Simulation summary

[r2SCAN] ordered Ba0.5Sr0.5Ag2GeSi (Amm2, No. 38): calculated electronic band gap = 0.00 eV
[PBE0] Ca2SbBr (R-3m, No. 166), at the lattice parameters of Sr2SbBr: calculated electronic band gap = 2.38 eV
[mBEEF] HgCa2O3 (R-3m, No. 166), at the lattice parameters of Cd2HgO3: calculated min. direct gap = 3.145 eV
[M05-2X] theta-Al2O3 (C2/m), -0.5% uniaxial strain along [010]: calculated electronic band gap = 10.27 eV; vs experimental value: unstrained Al2O3 (θ, C2/m): band gap = 7.4 eV
[PBEsol] D03 AlFe3, (001) plane strained biaxially by +1%: density of states within about 0.2 eV of the Fermi energy = 0.897 states/eV per atom, Fermi-surface average of vF = 2.403 10⁵ m/s, spin polarisation of the electronic states near the Fermi level = -34.92 %, maximum local spin moment = 2.362 Bohr magnetons, E_strained − E_unstrained = 0.873 meV per atom, mean in-plane stress σ∥ (positive = tensile) = 1.472 GPa; vs experimental value: unstrained AlFe3 (D03, Fm-3m): ordered moment = 1.46 μB (for Fe, 298 K, A site, neutron diffraction)
[LAK] NbHfCN (P4/mmm, No. 123): density of states within about 0.2 eV of the Fermi energy = 0.368 states/eV per atom, Fermi-surface average of vF = 7.685 10⁵ m/s
[LDA] In2Mn (P4/mmm, No. 123): calculated electronic band gap = 0.00 eV
[MACE-MPA-0 (machine-learned potential)] RuNbK2O6 (P4/mmm, No. 123): heat of formation = -1.94 eV/atom
[PBEsol] VNbC (P4/nmm, No. 129): heat of formation = -0.52 eV/atom
[PBEsol] YRu2AsSi (I4mm): heat of formation = -0.89 eV/atom
[CHGNet 0.3.0 (machine-learned potential)] In3AlAs3Sb (Pmm2), at 2 GPa (remark: doubtful: it relaxed to a cell whose proportions differ from the given one's by over 8%): lowest zone-center optical phonon frequency (negative if imaginary) = -26.86 cm^-1
[r2SCAN] BaSiN2 (I-42d, No. 122), (110) plane strained biaxially by +2.4%: lowest zone-center optical phonon frequency (negative if imaginary) = 44.57 cm^-1, ⟨ε∞⟩ = 5.622, directionally averaged long-wavelength refractive index = 2.371
[LAK] Al2PbMn (I4/mmm, No. 139), at the lattice parameters of MnGaAl2: density of states within about 0.2 eV of the Fermi energy = 0.277 states/eV per atom, Fermi-surface average of vF = 7.568 10⁵ m/s, spin polarisation of the electronic states near the Fermi level = 19.77 %, maximum local spin moment = 3.032 Bohr magnetons
[r2SCAN] RhBaGe3 (I4mm, No. 107): c-axis resistivity–mean free path product = 16.80 10⁻¹⁶ Ω m²
[r2SCAN] ordered Mg0.5Zn0.5O (C2/m, No. 12), under uniaxial strain of -1% in the [010] direction: atomic volume = 9.5 Å³ per atom
[optB88-vdW] Ge3S5Se (Cm, No. 8): lowest zone-center optical phonon frequency (negative if imaginary) = 63.16 cm^-1
[Stillinger-Weber (force field)] Cd3HgS2Te2 (R3m): GH = 23.58 GPa, VRH Young's modulus = 60.86 GPa, stiffness matrix element C11 = 77.03 GPa, stiffness matrix element C12 = 30.61 GPa, stiffness matrix element C13 = 32.32 GPa, stiffness matrix element C33 = 92.92 GPa
[r2SCAN] CsCl-type CsI: bulk elastic modulus = 12 GPa; vs experimental value: bulk modulus = 12.8 GPa (CsCl structure, 298 K, adiabatic)
[r2SCAN+D3(BJ)-ATM] ilmenite NbLiO3: lowest zone-center optical phonon frequency (negative if imaginary) = 175.7 cm^-1, ⟨ε∞⟩ = 4.183, directionally averaged long-wavelength refractive index = 2.045, linear birefringence (e-ray index minus o-ray index) = -0.387; vs experimental value: NbLiO3 (R3c): electronic permittivity = 4.5 (single crystal, at 1060 nm, square of refractive index at 1.06 um), refractive index = 2.21 (at 1550 nm), size of the birefringence = 0.09 (single crystal, at 589 nm)
[HSE06] ScLuSe2 (R3m, No. 160): density of states within about 0.2 eV of the Fermi energy = 0.225 states/eV per atom, Fermi-surface average of vF = 3.272 10⁵ m/s
[PBEsol] ordered CaAuP0.5Sb0.5 (P3m1, No. 156), at 1 GPa: lowest zone-center optical phonon frequency (negative if imaginary) = 56.71 cm^-1
[PBEsol] CuScSe2 (R-3m, No. 166) (remark: without LO-TO splitting): highest Γ-point phonon frequency = 331 cm^-1
[r2SCANh] tetragonal TiPbO3 (P4mm, No. 99), (110) plane strained biaxially by +4.5%, remaining dimensions unchanged: calculated min. direct gap = 3.861 eV
[rVV10] BiSbTe (C2/m, No. 12), at 1 GPa: atomic volume = 34.6 Å³ per atom
[GFN1-xTB (tight binding)] NbS2 (R-3m, No. 166), (0001) plane strained biaxially by -1%: lowest zone-center optical phonon frequency (negative if imaginary) = 167.9 cm^-1
[HSE06] CoK2F2Br2 (C2/m, No. 12): atomic volume = 23.3 Å³ per atom
[r2SCAN+rVV10] Ca2MnO2Cl2 (I4/mmm): heat of formation = -2.62 eV/atom
[vdW-DF-cx] Ag3AuLa2 (Pmm2, No. 25), at 2 GPa: atomic volume = 22.5 Å³ per atom
[HSE06] Al3PSb2 (I-4m2, No. 119), (001) plane strained biaxially by -4.5%, remaining dimensions unchanged: calculated electronic band gap = 1.26 eV
[PBEsol] PtLi2Rb2O4 (C2/m, No. 12): bulk elastic modulus = 75 GPa
[r2SCAN] MoVZr (P3m1, No. 156), at the lattice parameters of ZrNbMo (remark: without LO-TO splitting): highest Γ-point phonon frequency = 212 cm^-1
[MACE-MPA-0+D3(BJ) (machine-learned potential)] Ga2Hg2O5 (R3m, No. 160): atomic volume = 13.2 Å³ per atom